Calculations on Hf0.5Zr0.5O2:Er (6.25 cat%) in the monoclinic P21/c phase with compensating V_O on 1.56% of sites (Hf15Zr15Er2O63 SQS supercell, one configuration, matched to the polar phase's (001) plane at +2% biaxial strain, own lowest-energy orientation) with r2SCAN+rVV10 yield an average AIM (Bader) charge of O of -1.35 e.